Calculated properties

Crystal	Symmetry	Case	Method	Remark	Result
Ba2CrSi2O8	P4bm, tetragonal	-	PBE+U	-	largest spin moment on one atom 2.236 μB
Al2SnO5	Pnma, orthorhombic	-	MACE-MPA-0+D3(BJ) (machine-learned potential)	-	bulk modulus 123 GPa
niobium phosphide (NbP)	I4_1md, tetragonal	+2% biaxial strain in the (001) plane	PBE	-	volume 16 Å³ per atom
Ga3N2P	P3m1	-	r2SCAN	doubtful: the result may have an error that comes from the set-up or the analysis	mean distance from the Ga site to its first shell of neighbours 2.067 Å
TiWTe8	P422, tetragonal	-	PET-OMat-S (machine-learned potential)	without LO-TO splitting	top optical phonon 239 cm⁻¹
NiAl2	P-3m1, trigonal	-	PBE	doubtful: differences from other cells or methods may come from unequal k-meshes, smearings or other settings; without LO-TO splitting	top optical phonon 350 cm⁻¹
GePb2C2	R3m, rhombohedral	-	LDA	-	density of states within about 0.2 eV of the Fermi level 0.281 states/eV per atom
gamma-magnesium hydride	-	-	PBE	-	static permittivity 11
Ti8Si7Ge	P2/m	+1.2% uniaxial strain along [100]	PET-OMAD-S (machine-learned potential)	doubtful	energy relative to the unstrained cell 0.325 meV/atom; uniaxial stress, positive in tension 0.699 GPa
greenockite (cadmium(II) sulfide)	-	-1.6% biaxial strain in the (0001) plane	PBE	-	energy relative to the unstrained cell 4.340 meV/atom; mean in-plane stress, positive in tension -1.491 GPa
CuAl7	C2/m	-	r2SCAN	-	shortest distance from Al to its first shell of neighbours 2.728 Å; longest distance from Al to its first shell of neighbours 2.835 Å
SnSi5C6	P3m1, trigonal	-1.5% uniaxial strain along [11-20]	GFN1-xTB (tight binding)	-	volume 11 Å³ per atom
ordered TaAs0.5P0.5	Imm2, orthorhombic	-1.5% biaxial strain in the (001) plane	PBE	-	longest distance from As to its first shell of neighbours 2.618 Å; strain normal to the (001) plane 1.511 %
Heusler LuCu2In	Fm-3m	at 5 GPa	PBEsol	-	density of states within about 0.2 eV of the Fermi level 0.338 states/eV per atom; mean Fermi velocity 7.004 10⁵ m/s
ordered Cs0.5Rb0.5Fe2As2	Cmmm, orthorhombic	-3.6% biaxial strain in the (100) plane, other dimensions held	LDA	-	density of states at the Fermi level 0.862 states/eV per atom; spin polarisation near the Fermi level -69.55 %; largest spin moment on one atom 1.026 μB
ordered In0.5Ga0.5S0.5Se0.5	-	two-dimensional structure	HSEsol	-	ionization potential 6.6 eV